DFT results

MoF4 on Si-terminated Mo5Si3(110) by rev-vdW-DF2 => ΔZPE_ads 0.06 eV, total net Bader charge summed over the adsorbate atoms -1.15 e, Δφ on adsorption at 1.01 nm² per adsorbate 0.45 eV, highest harmonic wavenumber of the adsorbate 629 1/cm
atomic iodine adsorbed on Al-terminated Al3Ta(110) by rev-vdW-DF2 => ΔZPE_ads 0.01 eV, total net Bader charge summed over the adsorbate atoms -0.72 e, Δφ on adsorption at 1.4 nm² per adsorbate 0.30 eV, highest harmonic wavenumber of the adsorbate 103 1/cm
CH2CCHCCH/Mo(321) by rev-vdW-DF2 => ΔZPE_ads 0.02 eV, total net Bader charge summed over the adsorbate atoms -1.81 e, Δφ on adsorption at 1.11 nm² per adsorbate -0.23 eV, highest harmonic wavenumber of the adsorbate 3063 1/cm
SiCl2/Cu(111) by rev-vdW-DF2 => ΔZPE_ads 0.03 eV, total net Bader charge summed over the adsorbate atoms 0.04 e, Δφ on adsorption at 0.9 nm² per adsorbate 0.22 eV, highest harmonic wavenumber of the adsorbate 497 1/cm
SiI2 adsorbed on Si-terminated ZrSi2(021) (axes c < a < b) by rev-vdW-DF2 => ΔZPE_ads 0.03 eV, total net Bader charge summed over the adsorbate atoms -0.34 e, Δφ on adsorption at 0.92 nm² per adsorbate -0.04 eV, highest harmonic wavenumber of the adsorbate 357 1/cm
Ti(C6H6)2 adsorbed on Si-terminated TiSi(210) (axes b < c < a) by rev-vdW-DF2 => ΔZPE_ads 0.02 eV, total net Bader charge summed over the adsorbate atoms 0.05 e, Δφ on adsorption at 1.95 nm² per adsorbate -0.94 eV, highest harmonic wavenumber of the adsorbate 3128 1/cm
HMe-amd adsorbed on Ni(111), HMe-amd: N,N'-dimethylacetamidine by rev-vdW-DF2 => ΔZPE_ads 0.04 eV, total net Bader charge summed over the adsorbate atoms -0.33 e, Δφ on adsorption at 0.85 nm² per adsorbate -1.56 eV, highest harmonic wavenumber of the adsorbate 3285 1/cm
Al(CH3CH(CH2)CH3)I2 fragment on the aluminum-terminated Al3Ti(110) surface by rev-vdW-DF2 (remark: an adsorbate has partly split; some starts fell apart, so it may be short-lived) => ΔZPE_ads -0.01 eV, total net Bader charge summed over the adsorbate atoms -1.06 e, Δφ on adsorption at 1.4 nm² per adsorbate 0.28 eV, highest harmonic wavenumber of the adsorbate 2988 1/cm
CH3NH2 adsorbed on Ru(10-11) by rev-vdW-DF2 => ΔZPE_ads 0.08 eV, total net Bader charge summed over the adsorbate atoms 0.13 e, Δφ on adsorption at 0.93 nm² per adsorbate -1.08 eV, highest harmonic wavenumber of the adsorbate 3402 1/cm
CH3NH2/C49-TiSi2(021) (Si-terminated, a < c < b) by rev-vdW-DF2 => ΔZPE_ads 0.08 eV, total net Bader charge summed over the adsorbate atoms 0.02 e, Δφ on adsorption at 1.36 nm² per adsorbate -0.95 eV, highest harmonic wavenumber of the adsorbate 3376 1/cm
SiI2/RuSi(110) (CsCl-type, Ru/Si-terminated) by rev-vdW-DF2 (remark: some starts fell apart, so it may be short-lived) => ΔZPE_ads 0.02 eV, total net Bader charge summed over the adsorbate atoms 0.05 e, Δφ on adsorption at 0.97 nm² per adsorbate -0.21 eV, highest harmonic wavenumber of the adsorbate 268 1/cm
SiClF3 adsorbed at the Ni-terminated (100) face of δ-Ni2Si, with axes b < a < c by rev-vdW-DF2 => ΔZPE_ads 0.02 eV, total net Bader charge summed over the adsorbate atoms -0.02 e, Δφ on adsorption at 1.05 nm² per adsorbate -0.40 eV, highest harmonic wavenumber of the adsorbate 975 1/cm
CH2CHCCH on Al/Ir-terminated IrAl(110) by rev-vdW-DF2 => ΔZPE_ads 0.06 eV, total net Bader charge summed over the adsorbate atoms -1.03 e, Δφ on adsorption at 1.02 nm² per adsorbate -0.65 eV, highest harmonic wavenumber of the adsorbate 3038 1/cm
CH2CHI/Rh(111) by rev-vdW-DF2 (remark: some starts fell apart, so it may be short-lived) => ΔZPE_ads -0.01 eV, total net Bader charge summed over the adsorbate atoms 0.04 e, Δφ on adsorption at 1.01 nm² per adsorbate -0.92 eV, highest harmonic wavenumber of the adsorbate 3062 1/cm
CH4 adsorbed on Al/Ni-terminated NiAl(110) by rev-vdW-DF2 => ΔZPE_ads 0.02 eV, total net Bader charge summed over the adsorbate atoms -0.02 e, Δφ on adsorption at 0.94 nm² per adsorbate -0.05 eV, highest harmonic wavenumber of the adsorbate 3055 1/cm
Al(CH3)Cl2 adsorbed on the Al-terminated (110) surface of γ-TiAl by rev-vdW-DF2 => ΔZPE_ads 0 eV, total net Bader charge summed over the adsorbate atoms -1.06 e, Δφ on adsorption at 1.37 nm² per adsorbate 0.40 eV, highest harmonic wavenumber of the adsorbate 3003 1/cm
Al(iPr-amd)(C2H5)2 adsorbed on Al-terminated θ-CuAl2(001), iPr-amd: N,N'-diisopropylacetamidinate by rev-vdW-DF2 => ΔZPE_ads 0.01 eV, total net Bader charge summed over the adsorbate atoms -1.73 e, Δφ on adsorption at 1.83 nm² per adsorbate -0.39 eV, highest harmonic wavenumber of the adsorbate 3064 1/cm
MoOBr adsorbate on the mixed molybdenum/nitrogen termination of beta-Mo2N(001) by rev-vdW-DF2 => ΔZPE_ads 0.05 eV, total net Bader charge summed over the adsorbate atoms -0.72 e, Δφ on adsorption at 1.08 nm² per adsorbate 0.13 eV, highest harmonic wavenumber of the adsorbate 724 1/cm
SiCl3OC(CH3)(CHC(CH3)(O)) adsorbed on Co/Si-terminated CoSi2(110) by rev-vdW-DF2 (remark: a lower, chelated state may have been missed) => ΔZPE_ads -0.01 eV, total net Bader charge summed over the adsorbate atoms -1.50 e, Δφ on adsorption at 1.62 nm² per adsorbate -0.52 eV, highest harmonic wavenumber of the adsorbate 3043 1/cm
HN(CH3)2 on Al/Rh-terminated RhAl(110) by rev-vdW-DF2 => ΔZPE_ads 0.07 eV, total net Bader charge summed over the adsorbate atoms -0.08 e, Δφ on adsorption at 1.01 nm² per adsorbate -1.06 eV, highest harmonic wavenumber of the adsorbate 3267 1/cm
CHCF/Ir(111) by rev-vdW-DF2 => ΔZPE_ads 0.07 eV, total net Bader charge summed over the adsorbate atoms -0.35 e, Δφ on adsorption at 1.03 nm² per adsorbate -0.17 eV, highest harmonic wavenumber of the adsorbate 3049 1/cm
O2 adsorbed on Si-terminated NiSi2(111) by rev-vdW-DF2 (remark: some starts fell apart, so it may be short-lived) => ΔZPE_ads 0.02 eV, total net Bader charge summed over the adsorbate atoms -1.62 e, Δφ on adsorption at 1.15 nm² per adsorbate 0.68 eV, highest harmonic wavenumber of the adsorbate 750 1/cm
surface-bound MoOCl3 on silicon-terminated tetragonal MoSi2(112) by rev-vdW-DF2 (remark: some starts fell apart, so it may be short-lived) => ΔZPE_ads 0.03 eV, total net Bader charge summed over the adsorbate atoms -2.27 e, Δφ on adsorption at 1.24 nm² per adsorbate 0.71 eV, highest harmonic wavenumber of the adsorbate 652 1/cm
Co(acac)2 adsorbed on Co(0001), acac: acetylacetonate by rev-vdW-DF2 => ΔZPE_ads -0.09 eV, total net Bader charge summed over the adsorbate atoms -1.15 e, Δφ on adsorption at 1.33 nm² per adsorbate -1.23 eV, highest harmonic wavenumber of the adsorbate 3043 1/cm